- rhombohedral Pd<sub>2</sub>Cu<sub>2</sub>Al<sub>3</sub> (R-3m): r2SCAN meta-GGA palladium electric field gradient (V<sub>zz</sub>) -2.30 ×10²¹ V/m², asymmetry parameter of the electric field gradient at Pd 0.00, Pd quadrupolar coupling magnitude 36.7 MHz, Pd NQR frequency ν<sub>NQR</sub> (highest line) 11.0 MHz, copper electric field gradient (V<sub>zz</sub>) -1.38 ×10²¹ V/m², asymmetry parameter of the electric field gradient at Cu 0.00
- orthorhombic ZrNbSi<sub>2</sub> (Pmc2<sub>1</sub>): r2SCAN meta-GGA zirconium electric field gradient (V<sub>zz</sub>) -1.95 ×10²¹ V/m², asymmetry parameter of the electric field gradient at Zr 0.60, Zr quadrupolar coupling magnitude 8.30 MHz, Zr NQR frequency ν<sub>NQR</sub> (highest line) 2.34 MHz, niobium electric field gradient (V<sub>zz</sub>) -3.60 ×10²¹ V/m², asymmetry parameter of the electric field gradient at Nb 0.46
- monoclinic RbFeIrO<sub>6</sub> (C2): r2SCAN+U rubidium electric field gradient (V<sub>zz</sub>) -4.32 ×10²¹ V/m², asymmetry parameter of the electric field gradient at Rb 0.23, Rb quadrupolar coupling magnitude 13.9 MHz, Rb NQR frequency ν<sub>NQR</sub> (highest line) 7.03 MHz, iron electric field gradient (V<sub>zz</sub>) 5.54 ×10²¹ V/m², asymmetry parameter of the electric field gradient at Fe 0.40
- tetragonal Sc<sub>2</sub>Co<sub>5</sub>InSi<sub>2</sub> (P4/mbm): r2SCAN meta-GGA scandium electric field gradient (V<sub>zz</sub>) 2.21 ×10²¹ V/m², asymmetry parameter of the electric field gradient at Sc 0.86, Sc quadrupolar coupling magnitude 11.7 MHz, Sc NQR frequency ν<sub>NQR</sub> (highest line) 2.31 MHz, indium electric field gradient (V<sub>zz</sub>) 4.85 ×10²¹ V/m², asymmetry parameter of the electric field gradient at In 0.37
- monoclinic K<sub>2</sub>AgBiF<sub>6</sub> (P2<sub>1</sub>/c): r2SCAN meta-GGA potassium electric field gradient (V<sub>zz</sub>) -1.37 ×10²¹ V/m², asymmetry parameter of the electric field gradient at K 0.93, K quadrupolar coupling magnitude 2.00 MHz, K NQR frequency ν<sub>NQR</sub> (highest line) 1.13 MHz, silver electric field gradient (V<sub>zz</sub>) -2.46 ×10²¹ V/m², asymmetry parameter of the electric field gradient at Ag 0.33
- monoclinic CaGa<sub>2</sub>Br<sub>8</sub> (C2/m): r2SCAN+rVV10 calcium electric field gradient (V<sub>zz</sub>) -0.97 ×10²¹ V/m², asymmetry parameter of the electric field gradient at Ca 0.41, Ca quadrupolar coupling magnitude 0.960 MHz, Ca NQR frequency ν<sub>NQR</sub> (highest line) 0.202 MHz, gallium electric field gradient (V<sub>zz</sub>) -3.77 ×10²¹ V/m², asymmetry parameter of the electric field gradient at Ga 0.31
- tetragonal Ca<sub>2</sub>Ir<sub>4</sub>SnGe<sub>3</sub> (P-4m2): r2SCAN meta-GGA calcium electric field gradient (V<sub>zz</sub>) 1.03 ×10²¹ V/m², asymmetry parameter of the electric field gradient at Ca 0.17, Ca quadrupolar coupling magnitude 1.01 MHz, Ca NQR frequency ν<sub>NQR</sub> (highest line) 0.217 MHz, tin electric field gradient (V<sub>zz</sub>) -12.0 ×10²¹ V/m², asymmetry parameter of the electric field gradient at Sn 0.00
- monoclinic Ca<sub>6</sub>Pd<sub>3</sub>Ag (P2<sub>1</sub>/m): r2SCAN meta-GGA silver electric field gradient (V<sub>zz</sub>) -5.61 ×10²¹ V/m², asymmetry parameter of the electric field gradient at Ag 0.84
- trigonal Nb<sub>10</sub>Si<sub>6</sub>C (P-31m): r2SCAN meta-GGA silicon electric field gradient (V<sub>zz</sub>) 3.87 ×10²¹ V/m², asymmetry parameter of the electric field gradient at Si 0.77, carbon electric field gradient (V<sub>zz</sub>) -0.34 ×10²¹ V/m², asymmetry parameter of the electric field gradient at C 0.00
- In3Sn (C2/m): r2SCAN meta-GGA tin electric field gradient (V<sub>zz</sub>) 3.05 ×10²¹ V/m², asymmetry parameter of the electric field gradient at Sn 0.22
- CaMgNiF₆ (P3̄1c): r2SCAN+U fluorine electric field gradient (V<sub>zz</sub>) -5.12 ×10²¹ V/m², asymmetry parameter of the electric field gradient at F 0.86
- tetragonal Ba<sub>2</sub>Ag<sub>3</sub>SnSb<sub>4</sub> (P-4m2): r2SCAN+rVV10 barium electric field gradient (V<sub>zz</sub>) 0.70 ×10²¹ V/m², asymmetry parameter of the electric field gradient at Ba 0.06, Ba quadrupolar coupling magnitude 4.00 MHz, Ba NQR frequency ν<sub>NQR</sub> (highest line) 2.00 MHz, tin electric field gradient (V<sub>zz</sub>) -16.8 ×10²¹ V/m², asymmetry parameter of the electric field gradient at Sn 0.00